Computed values

According to HSE06 hybrid DFT, the (100) surface of InGaS₂ (space group P2₁/m, #11) (12.7 Å thick film) has a mean distance to the closest neighbouring atom of 2.363 Å, a geometric slab thickness excluding atomic radii of 10.57 Å and a closest atom–atom distance of 2.180 Å.